DFT results

[rev-vdW-DF2//r2SCAN+rVV10] monoclinic HfO2 (-111), hydroxylated to 2.3 terminal and 2.3 bridging OH per nm², with 4.6 HCl adsorbed per nm², simulation cell with a 1.31 nm² cross-section parallel to the surface: ΔV_vac relative to the unmodified surface, referenced to the bulk-like potential in the slab interior = 1.08 eV
[RPBE//r2SCAN+rVV10] Cl-substituted α-Al2O3(0001) (initially bare, 0.7 O replaced per nm², 2 Cl per replaced O), simulation cell with a 1.37 nm² cross-section parallel to the surface: ΔV_vac relative to the unmodified surface, referenced to the bulk-like potential in the slab interior = 1.25 eV
[rev-vdW-DF2//r2SCAN+rVV10] rearranged bare (010) surface of β-Ga2O3 after fluorine replaces 7.3 oxygen atoms per square nanometer in a ratio of 2 F to one O, simulation cell with a 1.37 nm² cross-section parallel to the surface (remark: a rebuilt layer, which a real surface needn't reach): ΔV_vac relative to the unmodified surface, referenced to the bulk-like potential in the slab interior = 0.39 eV
[r2SCAN+rVV10] initially clean bixbyite Y2O3(111) after adsorption of 9.3 HCl/nm², simulation cell with a 1.94 nm² cross-section parallel to the surface (remark: a rebuilt layer, which a real surface needn't reach): ΔV_vac relative to the unmodified surface, referenced to the bulk-like potential in the slab interior = 1.90 eV
[r2SCAN+rVV10] mixed H/Br-terminated Si(100)-(2×1), made from the one-H-per-dimer-atom surface by replacing 1.7 H per nm² with Br, simulation cell with a 1.18 nm² cross-section parallel to the surface (remark: this method missed its lab check on level shifts): ΔV_vac relative to the unmodified surface, referenced to the bulk-like potential in the slab interior = 0.39 eV
[HSE06//r2SCAN+rVV10] surface of amorphous InGaZnO4, initially clean, with HCl adsorbed at an areal density of 12.0 nm⁻², simulation cell with a 1.16 nm² cross-section parallel to the surface (remark: a rebuilt layer, which a real surface needn't reach; one patch of a glass that a learned potential made): ΔV_vac relative to the unmodified surface, referenced to the bulk-like potential in the slab interior = 0.47 eV
[rev-vdW-DF2//r2SCAN+rVV10] clean (101) surface of anatase TiO2 with 2.6 O nm⁻² exchanged for Cl at a ratio of 2 Cl per O, simulation cell with a 1.16 nm² cross-section parallel to the surface: ΔV_vac relative to the unmodified surface, referenced to the bulk-like potential in the slab interior = 0.83 eV
[r2SCAN+rVV10] (0001) surface of β-Si3N4 at initial F and NH coverages of 6.0 and 6.0 nm⁻², respectively, after substitution of 3 F for each of 2.7 N atoms per nm², simulation cell with a 1.50 nm² cross-section parallel to the surface (remark: a rebuilt layer, which a real surface needn't reach; this coverage is unstable against its neighbours, or a lower structure was missed): ΔV_vac relative to the unmodified surface, referenced to the bulk-like potential in the slab interior = 0.74 eV
[r2SCAN+rVV10] AlN(10-10), with one NH2 on each top Al and one H on each top N, after adsorbing 8.6 HCl per nm², simulation cell with a 0.93 nm² cross-section parallel to the surface: ΔV_vac relative to the unmodified surface, referenced to the bulk-like potential in the slab interior = 1.86 eV
[rev-vdW-DF2//r2SCAN+rVV10] OH-bearing a-SiO2 + 4.1 HF(ads)/nm² in a rearranged geometry, simulation cell with a 1.45 nm² cross-section parallel to the surface (remark: a rebuilt layer, which a real surface needn't reach; one patch of a glass that a learned potential made): ΔV_vac relative to the unmodified surface, referenced to the bulk-like potential in the slab interior = 0.24 eV
[r2SCAN+rVV10] HCl/m-ZrO2(-111) at a coverage of 10.5 HCl per nm², starting from the clean surface, simulation cell with a 1.33 nm² cross-section parallel to the surface (remark: a rebuilt layer, which a real surface needn't reach): ΔV_vac relative to the unmodified surface, referenced to the bulk-like potential in the slab interior = 0.62 eV
[rev-vdW-DF2//r2SCAN+rVV10] surface formed by adsorbing HCl on bare InP(110) at an areal density of 2.0 nm⁻², simulation cell with a 1.47 nm² cross-section parallel to the surface (remark: r2SCAN+rVV10 missed its lab check on level shifts): ΔV_vac relative to the unmodified surface, referenced to the bulk-like potential in the slab interior = 0.74 eV
[RPBE//r2SCAN+rVV10] initially clean Ge(100)-p(2×2) with buckled dimers after adsorption of 3.1 H atoms per nm², simulation cell with a 1.28 nm² cross-section parallel to the surface (remark: r2SCAN+rVV10 missed its lab check on level shifts): ΔV_vac relative to the unmodified surface, referenced to the bulk-like potential in the slab interior = 0.00 eV